Calculated properties

We ran r2SCAN on HSE06 geometries on the N interstitial (N_i) in cubic gallium arsenide (charge 0, spin 1/2, about C2v symmetry, nucleus: As with 4 Ga at 2.47 to 2.56 Å, 3.88 Å from the atom with the most spin, mean of 2 alike) and found that its C_Q(⁷⁵As) is 8.98 MHz and its N↑ − N↓ in the atom's Voronoi cell is 0.008 electrons.